Relaxed structures from a DFT study of these cases:
- H2 adsorbed on a full inhibitor layer of butanethiol (bound by BuSH → C4H9S* + H*; 5.1 per nm²) on bare C54-TiSi2(001)
- the reaction C4H9S* + H2 → BuSH + H* at a full inhibitor layer of butanethiol (bound by BuSH → C4H9S* + H*; 5.1 per nm²) on bare C54-TiSi2(001)

They can include metastable forms and reference structures, such as a clean host or a free molecule. Learned potentials proposed many of the starting structures, and made any amorphous part.

A slab (C32H80S8Si64Ti32), relaxed in r2SCAN+rVV10 with the first 48 atoms held:
216
Lattice="12.5473 0 0 -1.763 12.492 0 0 0 30" pbc="T T F"
Si 4.962 0.254 6
Ti 2.242 0.781 6
Si 12.07 1.307 6
Si 9.447 1.816 6
Ti 6.727 2.342 6
Si 4.008 2.869 6
Si 1.384 3.377 6
Ti 11.212 3.904 6
Si 8.493 4.43 6
Si 5.869 4.939 6
Ti 3.15 5.465 6
Si 0.43 5.992 6
Si 10.354 6.5 6
Ti 7.634 7.027 6
Si 4.915 7.553 6
Si 2.292 8.062 6
Ti -0.428 8.588 6
Si 9.4 9.115 6
Si 6.776 9.623 6
Ti 4.057 10.15 6
Si 1.338 10.676 6
Si -1.286 11.184 6
Ti 8.542 11.711 6
Si 5.822 12.238 6
Ti 0 0 8.127
Si 9.828 0.527 8.127
Si 7.204 1.035 8.127
Ti 4.485 1.562 8.127
Si 1.765 2.088 8.127
Si 11.689 2.596 8.127
Ti 8.97 3.123 8.127
Si 6.25 3.65 8.127
Si 3.627 4.158 8.127
Ti 0.907 4.684 8.127
Si 10.735 5.211 8.127
Si 8.112 5.719 8.127
Ti 5.392 6.246 8.127
Si 2.673 6.773 8.127
Si 0.049 7.281 8.127
Ti 9.877 7.808 8.127
Si 7.158 8.334 8.127
Si 4.534 8.842 8.127
Ti 1.815 9.369 8.127
Si -0.905 9.896 8.127
Si 9.019 10.404 8.127
Ti 6.299 10.931 8.127
Si 3.58 11.457 8.127
Si 0.956 11.965 8.127
Si -0.002 3.641 10.239
Si 6.321 7.262 10.219
Ti 3.59 7.789 10.231
Si 0.886 8.312 10.242
Si 5.273 9.85 10.228
Si 3.592 0.504 10.259
Si 0.948 1.035 10.255
Ti 10.782 1.558 10.305
Si 8.048 2.108 10.268
Si 5.459 2.562 10.292
Ti 2.695 3.154 10.303
Si 9.898 4.203 10.262
Ti 7.197 4.677 10.271
Si 4.478 5.183 10.29
Si 1.833 5.717 10.268
Ti -0.859 6.24 10.286
Si 8.912 6.819 10.311
Si 10.757 8.856 10.262
Si 2.778 10.42 10.324
Ti 0.021 10.942 10.334
Si 9.86 11.389 10.287
Si 7.308 12.011 10.252
Ti 8.041 9.391 10.35
Ti 4.565 12.461 10.409
Si 6.56 10.823 12.121
Si 11.506 0.163 12.312
Si 3.147 1.696 12.258
Si 10.234 3.004 12.316
Si -0.417 4.773 12.299
Si 6.58 5.961 12.291
Si 3.863 6.468 12.34
Si 2.756 8.976 12.278
Si 0.368 9.42 12.332
Ti 0.451 2.334 12.433
Ti 1.227 6.944 12.448
Si 11.067 7.579 12.362
Ti 5.695 8.45 12.397
Ti 8.553 0.93 12.477
Si 7.704 3.391 12.452
Ti 4.938 3.77 12.466
Si 2.226 4.511 12.522
Ti 9.402 5.55 12.487
Ti 10.344 10.05 12.491
Ti 2.298 11.692 12.485
Si -0.334 12.368 12.518
Si 8.344 8.129 12.601
Si 5.816 1.177 12.696
H 5.916 5.071 13.485
H 4.68 7.23 13.523
H 7.11 0.969 13.629
H 10.58 6.571 13.572
H 8.757 6.958 13.605
Si 8.253 11.431 13.632
H 5.012 0.227 13.747
H 5.537 2.435 13.651
H 7.154 8.487 13.689
S 4.061 9.961 13.782
S 3.326 3.757 14.414
S 0.693 11.531 14.433
S 8.53 4.342 14.464
S -0.102 1.985 14.686
S 0.56 6.512 14.684
S 9.404 0.592 14.934
S 9.382 9.967 14.903
H 7.193 6.31 15.039
H 3.014 8.234 15.128
H 3.162 1.223 15.203
H 11.571 4.185 15.239
H 4.497 5.72 15.229
H 5.511 11.978 15.206
H 0.577 8.832 15.387
C 3.412 9.227 15.35
H -1.03 8.119 15.493
C 3.666 5.116 15.602
C 7.624 5.477 15.6
H 2.767 5.738 15.645
H 2.584 9.876 15.643
H 10.406 12.068 15.552
C 2.732 0.347 15.692
C 0.032 7.939 15.699
C 11.789 3.274 15.798
H 7.053 1.911 15.925
C 6.204 12.458 15.898
C 10.287 11.099 16.044
H 1.746 0.625 16.067
H 6.808 4.907 16.054
H 9.439 6.483 16.138
H -1.268 10.652 16.139
H 10.841 2.872 16.168
H 5.161 8.344 16.247
H 5.125 10.091 16.327
C 4.497 9.201 16.416
H 2.841 12.06 16.425
C 7.316 1.121 16.64
H 0.921 4.313 16.636
C 8.609 5.974 16.645
H 6.584 11.707 16.598
C 1.847 12.317 16.814
H 4.911 3.934 16.909
C 0.195 3.556 16.954
C 3.983 4.518 16.963
H 6.373 0.759 17.063
H 7.572 7.796 17.117
H 0.771 2.655 17.199
H 3.193 3.815 17.247
H 9.045 5.117 17.172
C 0.258 7.63 17.17
H 1.415 11.39 17.206
H 9.119 2.067 17.339
H 1.292 7.289 17.309
H 8.625 11.689 17.272
C 9.622 11.257 17.396
H -0.379 6.788 17.463
H 4.283 1.711 17.605
H 4.835 6.348 17.702
C 7.967 6.923 17.65
H 12.325 0.65 17.79
C 8.18 1.691 17.759
C 3.909 9.165 17.823
H 0.668 9.637 17.803
H 7.214 3.624 17.857
H 3.264 8.288 17.934
H -1.019 9.189 17.928
H 9.486 10.28 17.876
C 3.741 0.828 17.957
H 11.369 4.88 17.956
C 4.103 5.601 18.027
H 3.261 10.038 17.953
H 3.142 6.123 18.094
H 7.11 6.426 18.122
C -0.001 8.818 18.087
H 2.741 1.179 18.239
C -0.54 4.025 18.205
H 9.822 7.849 18.261
C 10.456 12.172 18.29
H 8.451 0.879 18.446
H -1.078 11.761 18.383
C 7.476 2.8 18.525
H 11.328 3.229 18.537
C 8.954 7.369 18.719
H 5.621 8.281 18.826
H 5.628 10.043 18.808
C 4.983 9.164 18.902
H 3.678 12.374 18.933
H 6.55 2.435 18.977
H 1.072 5.215 19.03
C 4.434 0.234 19.176
H 8.104 3.205 19.321
C 0.415 4.395 19.331
H 9.318 6.515 19.297
H 5.471 4.591 19.374
C 4.484 5.059 19.397
H 8.506 8.08 19.417
H 10.611 0.312 19.598
H 1.05 3.544 19.594
C 0.199 8.473 19.555
H 2.111 11.869 19.563
H 3.766 4.304 19.729
H 1.219 8.122 19.738
C 9.845 12.363 19.671
H -0.483 7.676 19.864
H 4.545 9.178 19.902
H 4.525 0.964 19.983
H 4.507 5.852 20.148
H -0.116 4.707 20.233
H 0.021 9.336 20.201
H 9.748 11.407 20.192
H 12.218 0.531 20.291

A slab (C32H82S8Si64Ti32), relaxed in r2SCAN+rVV10 with the first 48 atoms held:
218
Lattice="12.5473 0 0 -1.763 12.492 0 0 0 30" pbc="T T F"
Si 4.962 0.254 6
Ti 2.242 0.781 6
Si 12.07 1.307 6
Si 9.447 1.816 6
Ti 6.727 2.342 6
Si 4.008 2.869 6
Si 1.384 3.377 6
Ti 11.212 3.904 6
Si 8.493 4.43 6
Si 5.869 4.939 6
Ti 3.15 5.465 6
Si 0.43 5.992 6
Si 10.354 6.5 6
Ti 7.634 7.027 6
Si 4.915 7.553 6
Si 2.292 8.062 6
Ti -0.428 8.588 6
Si 9.4 9.115 6
Si 6.776 9.623 6
Ti 4.057 10.15 6
Si 1.338 10.676 6
Si -1.286 11.184 6
Ti 8.542 11.711 6
Si 5.822 12.238 6
Ti 0 0 8.127
Si 9.828 0.527 8.127
Si 7.204 1.035 8.127
Ti 4.485 1.562 8.127
Si 1.765 2.088 8.127
Si 11.689 2.596 8.127
Ti 8.97 3.123 8.127
Si 6.25 3.65 8.127
Si 3.627 4.158 8.127
Ti 0.907 4.684 8.127
Si 10.735 5.211 8.127
Si 8.112 5.719 8.127
Ti 5.392 6.246 8.127
Si 2.673 6.773 8.127
Si 0.049 7.281 8.127
Ti 9.877 7.808 8.127
Si 7.158 8.334 8.127
Si 4.534 8.842 8.127
Ti 1.815 9.369 8.127
Si -0.905 9.896 8.127
Si 9.019 10.404 8.127
Ti 6.299 10.931 8.127
Si 3.58 11.457 8.127
Si 0.956 11.965 8.127
Si -0.003 3.641 10.241
Si 6.322 7.262 10.22
Ti 3.591 7.789 10.232
Si 0.887 8.311 10.241
Si 5.274 9.85 10.228
Si 3.591 0.504 10.258
Si 0.948 1.037 10.254
Ti 10.781 1.558 10.305
Si 8.048 2.108 10.267
Si 5.459 2.562 10.292
Ti 2.694 3.154 10.303
Si 9.898 4.205 10.262
Ti 7.196 4.676 10.27
Si 4.477 5.183 10.29
Si 1.835 5.717 10.268
Ti -0.859 6.239 10.287
Si 8.912 6.818 10.312
Si 10.757 8.857 10.262
Si 2.778 10.421 10.325
Ti 0.02 10.942 10.335
Si 9.859 11.388 10.286
Si 7.308 12.011 10.252
Ti 8.04 9.392 10.352
Ti 4.564 12.461 10.409
Si 6.559 10.824 12.121
Si 11.509 0.163 12.309
Si 3.15 1.696 12.256
Si 10.233 3.007 12.314
Si -0.411 4.775 12.304
Si 6.585 5.962 12.29
Si 3.864 6.468 12.342
Si 2.757 8.976 12.279
Si 0.369 9.417 12.329
Ti 0.451 2.334 12.436
Ti 1.227 6.945 12.449
Si 11.064 7.578 12.361
Ti 5.694 8.452 12.399
Ti 8.553 0.93 12.475
Si 7.704 3.39 12.454
Ti 4.939 3.772 12.464
Si 2.226 4.512 12.518
Ti 9.399 5.551 12.491
Ti 10.344 10.05 12.491
Ti 2.297 11.695 12.485
Si -0.333 12.373 12.516
Si 8.342 8.125 12.603
Si 5.817 1.177 12.696
H 5.912 5.075 13.483
H 4.682 7.227 13.527
H 7.11 0.965 13.63
H 5.537 2.436 13.648
H 10.582 6.571 13.574
H 8.758 6.96 13.616
Si 8.255 11.435 13.626
H 5.01 0.23 13.747
H 7.151 8.487 13.69
S 4.053 9.967 13.787
S 3.319 3.739 14.4
S 0.68 11.525 14.426
S 8.523 4.333 14.465
S -0.072 1.99 14.699
S 0.564 6.496 14.684
S 9.418 0.602 14.924
S 9.373 9.968 14.901
H 7.178 6.293 15.048
H 3.129 1.207 15.24
H 11.576 4.186 15.226
H 3.167 8.175 15.156
H 5.546 11.959 15.2
H 4.478 5.675 15.303
H 0.468 8.826 15.347
C 3.39 9.227 15.347
H -1.094 8.026 15.497
H 2.454 9.754 15.548
C 3.64 5.059 15.64
C 7.593 5.448 15.602
H 10.396 12.067 15.562
C 2.725 0.311 15.714
H 2.741 5.678 15.691
C -0.02 7.91 15.685
C 11.776 3.273 15.791
H 6.936 1.842 15.895
C 6.226 12.457 15.891
H 6.766 4.87 16.024
C 10.275 11.095 16.049
H 1.742 0.561 16.118
H 10.818 2.865 16.123
H -1.281 10.646 16.144
H 9.403 6.427 16.205
H 5.291 8.828 16.271
H 2.862 12.04 16.383
C 4.387 9.415 16.475
H 4.7 10.462 16.517
C 7.31 1.111 16.623
H 6.615 11.718 16.597
H 0.879 4.303 16.697
C 8.554 5.919 16.681
C 1.871 12.258 16.799
H 4.862 3.818 16.912
C 0.13 3.557 16.986
C 3.928 4.39 16.975
H 6.431 0.7 17.132
H 9.019 2.315 17.126
H 3.138 3.661 17.188
H 8.966 5.049 17.206
C 0.246 7.646 17.159
H 7.527 7.745 17.153
H 1.469 11.305 17.159
H 0.682 2.652 17.268
H 1.307 7.405 17.296
H 8.616 11.695 17.276
C 9.605 11.244 17.4
H -0.31 6.755 17.471
C 8.205 1.8 17.646
H 4.298 1.621 17.668
C 7.895 6.858 17.684
H 0.454 9.7 17.744
H 12.345 0.612 17.823
H 3.414 8.011 17.782
C 3.798 9.033 17.828
H 6.991 3.575 17.893
H 11.277 4.913 17.902
H 4.763 6.148 17.898
H -1.173 9.082 17.9
H 9.45 10.263 17.864
C 3.761 0.721 17.982
H 2.937 9.677 18.036
C 4 5.393 18.118
H 7.019 6.366 18.123
C -0.121 8.82 18.054
C 11.885 4.049 18.193
H 3.044 5.927 18.167
H 8.674 1.04 18.283
H 2.76 1.054 18.283
C 10.446 12.133 18.313
H 9.743 7.754 18.364
H -1.1 11.698 18.419
C 7.442 2.792 18.509
H 11.173 3.268 18.492
C 8.857 7.275 18.788
H 5.659 8.471 18.789
H 3.696 12.212 18.9
C 4.819 9.152 18.951
H 5.224 10.167 19.005
H 6.634 2.298 19.055
H 0.926 5.212 19.099
C 4.461 0.076 19.171
H 8.093 3.279 19.239
C 0.233 4.411 19.369
H 9.197 6.406 19.358
H 5.259 4.249 19.465
C 4.284 4.74 19.464
H 8.397 7.977 19.487
C 0.128 8.534 19.528
H 2.134 11.704 19.534
H 10.597 0.31 19.597
H 0.832 3.549 19.679
H 3.53 3.981 19.692
H 1.179 8.29 19.705
C 9.816 12.329 19.685
H -0.468 7.681 19.864
H 4.378 8.919 19.922
H 4.571 0.776 20.002
H -0.342 4.745 20.234
H -0.129 9.39 20.155
H 9.678 11.372 20.194
H 12.196 0.472 20.324
H 4.276 5.472 20.274
H 7.513 0.165 20.596
H 6.38 12.286 20.728

A slab (C32H82S8Si64Ti32), relaxed in r2SCAN+rVV10 with the first 48 atoms held:
218
Lattice="12.5473 0 0 -1.763 12.492 0 0 0 30" pbc="T T F"
Si 4.962 0.254 6
Ti 2.242 0.781 6
Si 12.07 1.307 6
Si 9.447 1.816 6
Ti 6.727 2.342 6
Si 4.008 2.869 6
Si 1.384 3.377 6
Ti 11.212 3.904 6
Si 8.493 4.43 6
Si 5.869 4.939 6
Ti 3.15 5.465 6
Si 0.43 5.992 6
Si 10.354 6.5 6
Ti 7.634 7.027 6
Si 4.915 7.553 6
Si 2.292 8.062 6
Ti -0.428 8.588 6
Si 9.4 9.115 6
Si 6.776 9.623 6
Ti 4.057 10.15 6
Si 1.338 10.676 6
Si -1.286 11.184 6
Ti 8.542 11.711 6
Si 5.822 12.238 6
Ti 0 0 8.127
Si 9.828 0.527 8.127
Si 7.204 1.035 8.127
Ti 4.485 1.562 8.127
Si 1.765 2.088 8.127
Si 11.689 2.596 8.127
Ti 8.97 3.123 8.127
Si 6.25 3.65 8.127
Si 3.627 4.158 8.127
Ti 0.907 4.684 8.127
Si 10.735 5.211 8.127
Si 8.112 5.719 8.127
Ti 5.392 6.246 8.127
Si 2.673 6.773 8.127
Si 0.049 7.281 8.127
Ti 9.877 7.808 8.127
Si 7.158 8.334 8.127
Si 4.534 8.842 8.127
Ti 1.815 9.369 8.127
Si -0.905 9.896 8.127
Si 9.019 10.404 8.127
Ti 6.299 10.931 8.127
Si 3.58 11.457 8.127
Si 0.956 11.965 8.127
Si -0.003 3.641 10.24
Si 6.322 7.262 10.219
Ti 3.591 7.789 10.232
Si 0.887 8.311 10.241
Si 5.273 9.849 10.227
Si 3.591 0.503 10.258
Si 0.948 1.036 10.255
Ti 10.78 1.558 10.306
Si 8.047 2.109 10.268
Si 5.46 2.561 10.293
Ti 2.694 3.153 10.303
Si 9.898 4.205 10.262
Ti 7.196 4.677 10.271
Si 4.477 5.183 10.289
Si 1.835 5.717 10.268
Ti -0.859 6.239 10.288
Si 8.912 6.82 10.312
Si 10.756 8.858 10.261
Ti 8.04 9.393 10.349
Si 2.778 10.421 10.325
Ti 0.02 10.942 10.336
Si 9.859 11.389 10.286
Si 7.309 12.01 10.251
Ti 4.565 12.46 10.408
Si 6.559 10.823 12.118
Si 11.501 0.162 12.314
Si 3.148 1.695 12.256
Si 10.233 3.007 12.314
Si -0.412 4.773 12.303
Si 6.582 5.962 12.292
Si 3.866 6.467 12.342
Si 2.758 8.976 12.28
Si 0.371 9.417 12.332
Ti 0.45 2.332 12.434
Ti 1.228 6.944 12.448
Si 11.068 7.581 12.36
Ti 5.693 8.451 12.398
Ti 8.558 0.929 12.474
Si 7.704 3.392 12.455
Ti 4.939 3.775 12.464
Si 2.223 4.511 12.517
Ti 9.4 5.553 12.489
Ti 10.351 10.055 12.491
Ti 2.292 11.691 12.487
Si -0.338 12.37 12.519
Si 8.345 8.134 12.603
Si 5.813 1.175 12.691
H 5.912 5.072 13.487
H 4.681 7.228 13.528
H 7.11 0.972 13.62
H 5.537 2.434 13.643
H 10.579 6.579 13.573
H 8.756 6.963 13.61
Si 8.25 11.419 13.632
H 5.011 0.226 13.745
H 7.149 8.489 13.687
S 4.054 9.969 13.785
S 3.318 3.745 14.399
S 0.67 11.533 14.44
S 8.527 4.334 14.463
S -0.08 1.951 14.691
S 0.555 6.487 14.679
S 9.408 0.589 14.929
S 9.396 9.946 14.889
H 7.193 6.298 15.059
H 3.181 1.218 15.19
H 11.607 4.162 15.227
H 3.165 8.179 15.156
H 5.497 12.011 15.196
H 4.473 5.681 15.311
H 0.467 8.819 15.346
C 3.398 9.229 15.348
C 3.635 5.063 15.643
C 7.605 5.447 15.607
H -1.084 8.007 15.551
H 2.47 9.762 15.561
C 2.761 0.344 15.691
H 2.734 5.68 15.693
C -0.003 7.899 15.7
H 10.311 12.057 15.668
C 11.768 3.236 15.781
C 7.951 0.006 15.886
H 6.916 1.895 15.872
H 6.776 4.871 16.03
H 1.79 0.633 16.098
H 10.791 2.849 16.083
C 10.196 11.068 16.12
H 9.429 6.401 16.208
H 5.307 8.808 16.248
H -1.353 10.649 16.267
H 2.888 12.041 16.352
C 4.41 9.402 16.466
H 4.732 10.446 16.51
C 7.302 1.175 16.606
H 6.543 11.757 16.606
H 0.905 4.166 16.728
C 8.575 5.902 16.684
C 1.911 12.301 16.778
H 4.854 3.815 16.907
H 8.996 2.423 17.045
C 0.097 3.479 17.003
C 3.918 4.383 16.973
H 6.433 0.779 17.142
H 3.13 3.649 17.173
H 8.978 5.025 17.204
H 1.387 7.38 17.247
C 0.322 7.624 17.159
H 7.59 7.747 17.174
H 8.333 11.248 17.155
H 1.49 11.371 17.176
H 0.572 2.542 17.321
C 9.389 11.138 17.408
H -0.22 6.731 17.485
H 4.456 1.646 17.587
C 8.225 1.877 17.597
H 11.505 0.74 17.697
C 7.937 6.846 17.696
H 11.303 4.942 17.836
H 3.45 7.996 17.779
C 3.833 9.017 17.823
H 0.564 9.67 17.768
C 3.854 0.799 17.927
H 6.966 3.608 17.932
H 4.768 6.109 17.946
H -1.056 9.055 17.994
H 2.973 9.66 18.04
H 9.473 10.195 17.96
C 3.985 5.366 18.135
H 7.049 6.371 18.13
C 0.002 8.786 18.089
H -0.589 12.065 18.075
H 8.749 1.124 18.198
H 2.879 1.216 18.202
C 11.845 4.051 18.17
H 3.039 5.919 18.177
C 9.811 12.313 18.291
H 9.81 7.682 18.387
C 7.477 2.834 18.511
H 11.077 3.324 18.464
C 8.909 7.225 18.805
H 5.711 8.47 18.76
C 4.863 9.137 18.938
C -1.334 12.168 18.866
H 3.697 12.198 18.902
H 5.253 10.156 19
C 4.49 0.148 19.147
H 6.72 2.306 19.096
H 0.924 5.143 19.099
H 9.092 12.419 19.11
H 8.152 3.336 19.208
C 0.177 4.39 19.365
H 9.221 6.341 19.368
H 0.705 0.545 19.468
H 5.183 4.15 19.476
C 4.227 4.676 19.471
H 8.468 7.934 19.509
C 0.327 8.462 19.54
H -1.263 11.282 19.503
H 2.092 11.835 19.531
H 1.379 8.179 19.647
H 0.714 3.504 19.716
H 3.443 3.941 19.673
H -0.275 7.622 19.894
H 4.435 8.886 19.91
H 4.644 0.867 19.954
H -0.406 4.779 20.203
H 0.141 9.311 20.2
H 4.233 5.392 20.296
H 6.398 12.14 20.401
H 7.624 0.128 20.582

A slab (C32H80S8Si64Ti32), relaxed in r2SCAN+rVV10 with the first 48 atoms held:
216
Lattice="12.5473 0 0 -1.763 12.492 0 0 0 30" pbc="T T F"
Si 4.962 0.254 6
Ti 2.242 0.781 6
Si 12.07 1.307 6
Si 9.447 1.816 6
Ti 6.727 2.342 6
Si 4.008 2.869 6
Si 1.384 3.377 6
Ti 11.212 3.904 6
Si 8.493 4.43 6
Si 5.869 4.939 6
Ti 3.15 5.465 6
Si 0.43 5.992 6
Si 10.354 6.5 6
Ti 7.634 7.027 6
Si 4.915 7.553 6
Si 2.292 8.062 6
Ti -0.428 8.588 6
Si 9.4 9.115 6
Si 6.776 9.623 6
Ti 4.057 10.15 6
Si 1.338 10.676 6
Si -1.286 11.184 6
Ti 8.542 11.711 6
Si 5.822 12.238 6
Ti 0 0 8.127
Si 9.828 0.527 8.127
Si 7.204 1.035 8.127
Ti 4.485 1.562 8.127
Si 1.765 2.088 8.127
Si 11.689 2.596 8.127
Ti 8.97 3.123 8.127
Si 6.25 3.65 8.127
Si 3.627 4.158 8.127
Ti 0.907 4.684 8.127
Si 10.735 5.211 8.127
Si 8.112 5.719 8.127
Ti 5.392 6.246 8.127
Si 2.673 6.773 8.127
Si 0.049 7.281 8.127
Ti 9.877 7.808 8.127
Si 7.158 8.334 8.127
Si 4.534 8.842 8.127
Ti 1.815 9.369 8.127
Si -0.905 9.896 8.127
Si 9.019 10.404 8.127
Ti 6.299 10.931 8.127
Si 3.58 11.457 8.127
Si 0.956 11.965 8.127
Si -0.002 3.64 10.24
Si 6.323 7.26 10.22
Ti 3.591 7.789 10.23
Si 0.887 8.314 10.241
Si 5.272 9.852 10.228
Si 3.59 0.503 10.258
Si 0.948 1.035 10.255
Ti 10.782 1.557 10.305
Si 8.048 2.108 10.268
Si 5.459 2.562 10.292
Ti 2.694 3.154 10.303
Si 9.899 4.203 10.262
Ti 7.197 4.676 10.271
Si 4.478 5.182 10.29
Si 1.835 5.717 10.267
Ti -0.858 6.239 10.287
Si 8.912 6.819 10.312
Si 10.757 8.858 10.262
Ti 8.04 9.391 10.349
Si 2.776 10.422 10.323
Ti 0.02 10.942 10.336
Si 9.859 11.388 10.286
Si 7.308 12.011 10.253
Ti 4.564 12.462 10.409
Si 6.564 10.82 12.122
Si 11.508 0.163 12.31
Si 3.151 1.696 12.256
Si 10.234 3.005 12.316
Si -0.411 4.774 12.303
Si 6.583 5.96 12.291
Si 3.864 6.469 12.339
Si 2.76 8.975 12.276
Si 0.371 9.418 12.331
Ti 0.451 2.334 12.436
Ti 1.228 6.946 12.444
Si 11.066 7.58 12.361
Ti 5.693 8.452 12.398
Ti 8.552 0.93 12.478
Si 7.703 3.39 12.455
Ti 4.939 3.769 12.467
Si 2.227 4.514 12.518
Ti 9.4 5.55 12.487
Ti 10.345 10.051 12.491
Ti 2.298 11.693 12.485
Si -0.332 12.371 12.521
Si 8.345 8.134 12.604
Si 5.817 1.177 12.698
H 5.914 5.073 13.485
H 4.678 7.232 13.525
H 7.109 0.966 13.632
H 10.58 6.575 13.573
H 8.755 6.96 13.607
Si 8.257 11.434 13.632
H 5.013 0.226 13.746
H 5.535 2.435 13.652
H 7.152 8.491 13.689
S 4.058 9.962 13.786
S 3.316 3.752 14.407
S 0.693 11.535 14.433
S 8.529 4.34 14.467
S -0.097 1.984 14.691
S 0.558 6.502 14.678
S 9.408 0.597 14.932
S 9.381 9.973 14.909
H 7.191 6.307 15.044
H 3.031 8.219 15.126
H 3.184 1.217 15.213
H 11.568 4.182 15.239
H 4.489 5.709 15.233
H 5.524 11.969 15.204
C 3.393 9.226 15.347
H 0.548 8.82 15.383
H -1.054 8.093 15.474
H 10.42 12.068 15.547
C 3.659 5.103 15.603
C 7.616 5.47 15.603
H 2.54 9.853 15.614
C 2.743 0.344 15.698
H 2.761 5.725 15.652
C 0.007 7.922 15.689
C 11.787 3.272 15.8
H 7.038 1.894 15.928
C 6.214 12.452 15.897
H 6.796 4.898 16.047
C 10.292 11.103 16.045
H 1.759 0.633 16.071
H -1.267 10.647 16.143
H 10.84 2.866 16.167
H 9.427 6.471 16.166
H 5.177 8.435 16.259
C 4.454 9.241 16.435
H 5.022 10.174 16.386
H 2.841 12.032 16.433
C 7.318 1.108 16.642
H 0.908 4.321 16.648
H 6.6 11.701 16.593
C 8.592 5.959 16.661
C 1.849 12.3 16.819
H 4.906 3.912 16.9
C 0.188 3.557 16.96
C 3.977 4.493 16.959
H 6.383 0.735 17.074
H 7.546 7.774 17.134
H 0.771 2.66 17.203
H 3.188 3.785 17.235
H 9.023 5.098 17.186
C 0.223 7.615 17.163
H 1.405 11.375 17.206
H 9.112 2.084 17.323
H 1.257 7.279 17.311
H 8.643 11.733 17.272
C 9.63 11.279 17.397
H -0.413 6.772 17.452
H 4.3 1.683 17.624
H 4.818 6.322 17.714
C 7.941 6.901 17.666
H 12.39 0.647 17.771
C 8.184 1.691 17.752
C 3.842 9.125 17.828
H 0.61 9.63 17.786
H 7.185 3.606 17.86
H 3.24 8.215 17.893
H -1.071 9.163 17.915
H 9.474 10.307 17.881
C 3.75 0.802 17.969
H 11.35 4.866 17.966
C 4.091 5.566 18.033
H 3.15 9.96 17.978
H 3.127 6.081 18.106
H 7.083 6.399 18.131
C -0.049 8.804 18.074
C -0.554 4.013 18.212
H 2.753 1.159 18.254
H 9.788 7.834 18.291
C 10.485 12.181 18.285
H 8.476 0.884 18.436
H -1.064 11.738 18.393
C 7.47 2.788 18.526
H 11.318 3.211 18.536
C 8.92 7.347 18.742
H 5.579 8.285 18.824
C 4.897 9.132 18.925
H 5.499 10.045 18.88
H 3.675 12.318 18.934
H 6.556 2.408 18.991
H 1.049 5.206 19.05
C 4.438 0.192 19.184
H 8.1 3.205 19.314
C 0.395 4.381 19.343
H 9.285 6.492 19.318
H 5.468 4.558 19.372
C 4.477 5.015 19.398
H 8.465 8.053 19.441
C 0.158 8.469 19.544
H 10.659 0.412 19.568
H 1.033 3.531 19.604
H 2.104 11.834 19.568
H 3.767 4.25 19.723
H 1.182 8.133 19.726
C 9.87 12.417 19.657
H -0.513 7.665 19.858
H 4.443 9.081 19.917
H 4.542 0.917 19.993
H -0.141 4.685 20.245
H 4.491 5.801 20.155
H -0.031 9.333 20.186
H 9.723 11.474 20.19
H 12.268 0.563 20.275
